Calculated properties

Compound  Space group  Theory  Remark  Formation energy [eV/atom]
Al7As4Sb3  R3m, rhombohedral  LDA  doubtful: it includes the strain energy of another functional's geometry  -0.31
CrAs2  Pnnm, orthorhombic  HSE06  not the ground state; doubtful: the cell isn't fully relaxed  -0.20
ZnSiN2  R3m, rhombohedral  SevenNet-l3i5+D3(BJ) (machine-learned potential)  -  -0.62
Tl6Si5  R-3c  r²SCAN  -  0.52
In3Hg3AsP2Se3  Cm, monoclinic  r2SCAN+rVV10  doubtful: it includes the strain energy of another functional's geometry  -0.30
NiPd2Co  P4/mmm, tetragonal  RPA@PBEsol  doubtful: it includes the strain energy of another functional's geometry  -0.01
GaInZnSe3Te  P1, triclinic  r²SCAN  -  -0.68
MgCdZn5Se7  R3m  PET-OMat-S (machine-learned potential)  -  -0.76
Ta3MoRu4Au4  Imm2  r2SCAN+SOC  doubtful: it includes the strain energy of another functional's geometry  -0.11
NbPt3Se2Te6  P3m1, trigonal  r2SCAN+rVV10  -  -0.18
In3Nb2HfTi6  Cmmm, orthorhombic  optB88-vdW  doubtful: it includes the strain energy of another functional's geometry  -0.12
In3ScTe6  R3, rhombohedral  PBEsol  -  -0.43
OsGaTl  I4mm  PBEsol  -  0.43
HfGe3O8  P2/m, monoclinic  r²SCAN  -  -2.25
NaO3  P21, monoclinic  optB86b-vdW  doubtful: it includes the strain energy of another functional's geometry  -0.68
MoReTaP3  Cm, monoclinic  SCAN  doubtful: it includes the strain energy of another functional's geometry  -0.56
ordered Cd0.25Mg0.75Se0.25Te0.75  Amm2, orthorhombic  mBEEF  -  -0.97
Sr2PtZn  R3m  optB86b-vdW  -  -0.59
NbTiF6  Fm-3m, cubic  SevenNet-l3i5 (machine-learned potential)  -  -3.03
PdVSi2  P4/mmm, tetragonal  PET-OMAD-S (machine-learned potential)  -  -0.40
KNa2At3  P-3m1, trigonal  LDA  -  -1.36
Sc4N3  Pm-3m, cubic  LAK  -  -1.73
K2CsOI  P4/mmm, tetragonal  HSE06  -  -1.26
ZrGeO4  I41/a  LDA  -  -2.96